First-principles data

- zincblende gallium arsenide in F-43m, oxygen–silicon complex (O_As–Si_As), charge -1, spin 1/2, about C1 symmetry, nucleus: As with 4 Ga at 2.44 to 2.46 Å, 2.46 Å from the atom with the most spin: DFT-HSE06 (remark: this charge is never the stable one; the isotropic part lacks core polarization; in a test radical the isotropic part was over 25% off the all-electron value) smallest-magnitude principal value of the ⁷⁵As hyperfine tensor 77.6 MHz, intermediate-magnitude principal value of the ⁷⁵As hyperfine tensor 82.3 MHz, arsenic-75 hyperfine tensor eigenvalue with the largest absolute value 127 MHz